Calculated properties

near-interface V_O–F defect in the o-Hf0.5Zr0.5O2(100)/a-Al2O3 stack, 0.0 angstroms inside the Al2O3 (amorphous) from interface 1 by HSE06 (remark: one site in one model; this method missed its lab check) => isotropic Zr-91 hyperfine coupling of the atom with the most spin (charge state 0) -21.0 MHz
oxygen vacancy near the a-ZrO2/a-SiO2 interface, z = 5.7 Å into a-ZrO2 (z = 0 at interface 2), bonding neighbors: 3 Zr by HSE06 (remark: one site in one model; this method missed its lab check) => isotropic Zr-91 hyperfine coupling of the atom with the most spin (charge state -2) 12.0 MHz
oxygen vacancy near the a-ZrO2/a-Al2O3 interface, z = 3.2 Å into a-ZrO2 (z = 0 at interface 1), bonding neighbors: 3 Zr by HSE06 (remark: one site in one model; this method missed its lab check) => isotropic Zr-91 hyperfine coupling of the atom with the most spin (charge state +1) -48.1 MHz